DFT results

DFT (r2SCAN) run on Pd12Cu6Se [R-3] finished: calculated energy band gap = 0.00 eV
hybrid DFT (HSE06) run on YBi2InO6 [P21/c, monoclinic] finished: calculated energy band gap = 4.01 eV